DFT results

formula	space group	case	method	remark	result
KLaRu₂O₆	P4/mmm, tetragonal	+2.4% uniaxial strain along [001], other dimensions held	GGA-PBE	doubtful	spin polarisation near the Fermi level 21.00 %; largest spin moment on one atom 0.806 μB
Fe₂PtNi	I4/mmm, tetragonal	-	LAK	-	density of states within about 0.2 eV of the Fermi level 0.531 states/eV per atom; mean Fermi velocity 5.428 10⁵ m/s; spin polarisation near the Fermi level -54.47 %; largest spin moment on one atom 3.100 μB
PbRuO₃	Pm3̄m, cubic	at 10 GPa	GGA-PBE	-	lattice constant a 3.911 Å; density 9.886 g/cm³; mean distance to the nearest neighbour 2.118 Å; shortest distance from Ru to its first shell of neighbours 1.956 Å; longest distance from Ru to its first shell of neighbours 1.956 Å; change in volume -5.358 %
SiO₂	P6₄22, hexagonal	-1.2% uniaxial strain along [1-100]	GGA-PBE	-	mean transverse strain 0.385 %
CsCl-type YRh	-	at 4 GPa	SevenNet-l3i5 (machine-learned potential)	without LO-TO splitting	highest zone-center phonon frequency 137 cm-1
MgTi₂O₄	Fd3̄m, cubic	-	GGA-PBEsol	-	elastic constant C44 69.25 GPa; largest spin moment on one atom 0.090 μB; Poisson's ratio (Hill average) 0.359; longitudinal speed of sound in a polycrystal 7.983 km/s; transverse speed of sound in a polycrystal 3.741 km/s; elastic Debye temperature 569.2 K
B₃V₃N₈	P6̄, hexagonal	-4.5% uniaxial strain along [1-100], other dimensions held	r²SCAN	-	mean distance to the nearest neighbour 1.606 Å; shortest distance from V to its first shell of neighbours 1.725 Å; longest distance from V to its first shell of neighbours 1.831 Å
Cu2SnS3	Cc	-2.4% uniaxial strain along [010]	MACE-MPA-0 (machine-learned potential)	-	energy relative to the unstrained cell 2.371 meV/atom; uniaxial stress, positive in tension -1.538 GPa
Si₅C₃	P4̄3m, cubic	-1.5% biaxial strain in the (001) plane	non-SCC DFTB (tight binding)	-	volume 14.7 Å³/atom
ZrMoS4	Cm	-	r2SCAN+D3(BJ)	-	mean distance from the Zr site to its 6 nearest neighbours 2.549 Å
Ba₂FeTaO₆	P4/mmm, tetragonal	-4.5% uniaxial strain along [110]	GGA-PBEsol	not the ground state	net magnetic moment 0.38 μB/atom
MgZnTi₂O₆	R3, rhombohedral	+1% biaxial strain in the (0001) plane, other dimensions held	WC	doubtful: it includes the strain energy of another functional's geometry	energy relative to the unstrained cell 8.810 meV/atom